Calculated properties

Calculations on Ti₄O₂PSe (P6̄m2, no. 187) with DFT (r2SCAN) yield an electronic density of states near the Fermi level (within about 0.2 eV) of 0.624 states/eV per atom.

Calculations on CsYS2O8 (P-3m1) with DFT-PBEsol yield an average electron effective mass of 0.84 m₀.

With DFT (r2SCAN), we obtain for Heusler TiNi₂In (remark: without LO-TO splitting) a maximum zone-center phonon frequency (no LO-TO splitting) of 226 cm⁻¹.

With DFT (r2SCAN), we obtain for BaCd₃S₄ (P4/mmm, no. 123) (under 2 GPa pressure) a volume per atom of 23.2 Å^3/atom.

With PET-OMAD-S (machine-learned potential), we obtain for SnPbTi₂O₆ (I4mm, no. 107) a volume per atom of 12.9 Å^3/atom.

With DFT-PBEsol, we obtain for BaMgO₂ (P4/nmm, no. 129) an E_f of -2.63 eV per atom.

Calculations on K₂TeO₃ (potassium tellurite) (P321, no. 150) with r²SCAN+D3(BJ) yield an E_f of -1.67 eV per atom.

With LAK, we obtain for AlBN₂ (P4̄m2, no. 115) (under 2.5 GPa pressure) a volume per atom of 8.1 Å^3/atom.

Calculations on Cs₂Te (cesium telluride) (Fm3̄m, no. 225) with AM05 yield a volume per atom of 59.4 Å^3/atom.

Calculations on ordered PbSe₀.₅Te₀.₅ (R3m, no. 160) with PET-MAD-S 1.6 (machine-learned potential) yield a volume per atom of 42.5 Å^3/atom.

Calculations on ZrVZn (P4/nmm, no. 129) (under 2.5 GPa pressure) with hybrid DFT (HSE06) yield a computed band-gap energy of 0.00 eV.

Calculations on MgIn2HfO6 (R3) (-3% uniaxial strain along [11-20]) with hybrid DFT (HSE06) yield a computed Eg^dir of 4.258 eV, an elastic strain energy of 6.987 meV atom⁻¹ and a uniaxial tensile stress (negative in compression) of -6.004 GPa.